DFT results

Formula	Symmetry	Case	Functional	Average volume per atom [Å³ per atom]
cubic perovskite CaFeO3	Pm-3m	-	PET-OMat-S (machine-learned potential)	11.2
PbCa3	Pm-3m, cubic	+1% (110) biaxial strain	r²SCAN	32.7